OFR2 gives Hf substituting for Sc in ScTi3 [P63/mmc] (1 in 6) (remark: doubtful: it includes the strain energy of another functional's geometry) a substitution energy of -0.24 eV.
DFT (PBEsol) gives a substitutional Fe impurity at the As site in AsCu3Se4 [I-42m] (1 in 4) a substitution energy of -0.16 eV.
hybrid DFT (HSE06) predicts that Hg substituting for Zn (site 1 of 2) in InZnBr3 [P1] (1 in 6) (remark: doubtful: it includes the strain energy of another functional's geometry) has a substitution energy of 1.49 eV.
DFT (r2SCAN) predicts that a substitutional Hg impurity at the Ga site in GaSbZr4 [P4/mcc] (1 in 4) has a substitution energy of 1.41 eV.
SevenNet-l3i5 (machine-learned potential) gives a substitutional Cr impurity at the vanadium site in S2Se2SnV [P-3m1] (1 in 4) (remark: doubtful: it includes the strain energy of another functional's geometry) a substitution energy of 0.47 eV.
hybrid DFT (HSE06) gives a substitutional Ag impurity at the Pt site in alpha-Pt2Si (1 in 16) a substitution energy of 2.08 eV.
DFT (r2SCAN) predicts that P substituting for O in spinel ZnGa2O4 [Fd-3m] (1 in 16) has a substitution energy of 6.84 eV.
DFT (r2SCAN) gives a substitutional O impurity at the S site (site 2 of 3) in orthorhombic LaS2 (1 in 32) a substitution energy of -0.74 eV.
DFT (PBEsol) predicts that a substitutional Ga impurity at the Ge site (4-fold site) in Ge3MgRh4Sr2 [C222] (1 in 9) has a substitution energy of 0.13 eV.
DFT (PBEsol) predicts that a substitutional Li impurity at the Cu site (site 2 of 2) in Cu3Sn [I4/mmm] (1 in 24) has a substitution energy of -0.57 eV.
DFT (PBEsol) predicts that a substitutional F impurity at the O site in Ba2INaO6 [I4/mmm] (1 in 18) has a substitution energy of -1.06 eV.
r2SCAN+rVV10 gives a substitutional Cu impurity at the Pb site in zero-dimensional perovskite Br6Cs4Pb (1 in 4) (remark: doubtful: it includes the strain energy of another functional's geometry) a substitution energy of 2.49 eV.
DFT (LDA) gives a substitutional P impurity at the As site (site 1 of 2) in ordered AlAs0.75Sb0.25 [I-42m] (1 in 15) (remark: doubtful: it includes the strain energy of another functional's geometry) a substitution energy of -0.12 eV.
PET-OMat-S+D3(BJ) (machine-learned potential) gives a substitutional Te impurity at the S site (site 4 of 6) in a sheet of AsS6Sb3 (1 in 18) a substitution energy of 0.74 eV.
hybrid DFT (HSE06) predicts that a substitutional P impurity at the O site (6-fold site) in CsNaO3Ti [Cmcm] (1 in 18) has a substitution energy of 5.62 eV.
DFT (r2SCAN) gives a substitutional As impurity at the Si site in ThCr2Si2-type Co2NpSi2 (1 in 10) (remark: not the ground state; doubtful: it includes the strain energy of another functional's geometry) a substitution energy of -0.41 eV.